vanadium disilicide (VSi2) (Fddd, #70); r²SCAN; bare Drude plasma energy 3.17 eV; minimum unscreened ħω_p over polarizations 3.00 eV; lowest plasmon energy 21.07 eV; opaque-surface solar absorptance α_sol 51 %; luminous transmittance T_lum for a 10 nm thin film 21 %; spectral width of the hyperbolic regime 0.00 eV [lab value: VSi2 (P6222): plasma energy = 2.75 eV (optical)]
Sr2Pd4InSn3 (P-4m2, #115); r²SCAN; bare Drude plasma energy 4.84 eV; minimum unscreened ħω_p over polarizations 3.94 eV; lowest plasmon energy 11.72 eV; localized surface plasmon resonance quality factor −ε_1/ε_2 at 633 nm 1.2; opaque-surface solar absorptance α_sol 32 %; luminous transmittance T_lum for a 10 nm thin film 45 %
Sc3RhIn2AlGe2 (Amm2); r²SCAN; bare Drude plasma energy 2.69 eV; lowest plasmon energy 14.75 eV; opaque-surface solar absorptance α_sol 50 %; luminous transmittance T_lum for a 10 nm thin film 21 %; spectral width of the hyperbolic regime 0.00 eV; average imaginary part of the interband relative permittivity (800–2500 nm) 17
PdPt2Ge4 (C2/m, #12); r²SCAN; bare Drude plasma energy 4.77 eV; minimum unscreened ħω_p over polarizations 3.56 eV; lowest plasmon energy 18.82 eV; localized surface plasmon resonance quality factor −ε_1/ε_2 at 633 nm 0.06; opaque-surface solar absorptance α_sol 40 %; luminous transmittance T_lum for a 10 nm thin film 22 %
YAg2Zn2 (C2/m); r²SCAN; bare Drude plasma energy 5.03 eV; minimum unscreened ħω_p over polarizations 4.35 eV; lowest plasmon energy 10.86 eV; localized surface plasmon resonance quality factor −ε_1/ε_2 at 633 nm 0.23; opaque-surface solar absorptance α_sol 38 %; luminous transmittance T_lum for a 10 nm thin film 29 %
MgZr5Ru4 (P4/mmm); r²SCAN; bare Drude plasma energy 2.83 eV; minimum unscreened ħω_p over polarizations 1.77 eV; lowest plasmon energy 12.49 eV; opaque-surface solar absorptance α_sol 43 %; luminous transmittance T_lum for a 10 nm thin film 21 %; spectral width of the hyperbolic regime 0.00 eV
Ca3AgZn8 (R3m, #160); r²SCAN; bare Drude plasma energy 4.69 eV; lowest plasmon energy 11.27 eV; localized surface plasmon resonance quality factor −ε_1/ε_2 at 633 nm 0.85; opaque-surface solar absorptance α_sol 26 %; luminous transmittance T_lum for a 10 nm thin film 24 %; spectral width of the hyperbolic regime 0.00 eV
Zr2Pd3Au4 (C2/m, #12); r²SCAN; bare Drude plasma energy 3.35 eV; minimum unscreened ħω_p over polarizations 3.07 eV; lowest plasmon energy 11.37 eV; opaque-surface solar absorptance α_sol 47 %; luminous transmittance T_lum for a 10 nm thin film 22 %; spectral width of the hyperbolic regime 0.00 eV